Computed values

We ran r2SCAN+rVV10 on Zn2TeSe (I-42d) and found that its average linear thermal expansion coefficient at 300 K is 7.6 ppm/°C, its mean coefficient of linear thermal expansion from 300 to 1000 K is 8.1 ppm/°C, its mean linear CTE at 300 K (full QHA) is 8.0 ppm/°C, its average Gruneisen parameter at 300 K is 0.86, its thermal pressure slope αV·KT at 300 K is 1.3 MPa/K and its ZPE-induced relative change in equilibrium volume is 0.38 % of volume.

We ran r2SCAN and r2SCAN+rVV10 on triclinic SrSb2F12 (#2) and found that its highest longitudinal-optic (LO) polar mode frequency is 725 cm^-1.